HfO2 [No. 60], uniaxial strain ε = +1.5% along [001] by MS-PBEl => direction-averaged hole mass mh (harmonic mean) 3.137 mₑ, strain energy Es 1.820 meV per atom, uniaxial stress (tension positive) 3.394 GPa